We ran PBE0-D3(BJ) on the gas-phase reaction In(iPr-amd)3 → In(iPr-amd)2 + iPr-amd (iPr-amd: N,N'-diisopropylacetamidinato) and found that its shortest In-N bond length to the leaving ligand in the reactant is 2.250 Å, its upper end of the range of In–N distances to the leaving ligand in the optimized reactant structure is 2.266 Å, its total Mayer-Wiberg bond order to the leaving ligand is 0.86, its Bader charge of the leaving ligand in the reactant is -0.60 e and its vertical electronic dissociation energy (unrelaxed fragments) is 375 kJ/mol.